With rev-vdW-DF2, we obtain for a sheet of Sb4SSeTe4 [Cm] (1-layer) (remark: doubtful) an electron affinity (EA) of 4.27 eV.
Calculations on a neutral O vacancy in a sheet of ZrP2O6F2 (33-atom cell) with hybrid DFT (HSE06) (remark: doubtful) yield an E_vac − E_VBM of 8.31 eV.
Calculations on the (100) surface of BaPdO3 [C2/m] (4.9 Å film) with r2SCAN+rVV10 yield an electron affinity (EA) of 2.23 eV.
With hybrid DFT (HSE06), we obtain for the (110) face of PbCO2Cl [C2/m] (16.6 Å thick) a theoretical energy gap of 4.48 eV.